DFT results

formula; case; functional; remark; core-level C 1s binding-energy shift (relative to C bonded to 3 C in gaseous benzaldehyde) [eV]
surface of dried amorphous SiO2, with exposed Si atoms under strain and 1.4 free OH per square nanometre; "C atom (in C7H6O; bonded to 3 C) of reacted benzaldehyde (inserted into a surface Si-O bond), coverage 0.69 per nm²"; PBEsol ΔSCF on r2SCAN+rVV10 geometries; "not checked against measurements; one small patch, and a learned potential made the glass; the surface is metastable, as it has a lower form; other products may be lower"; -0.86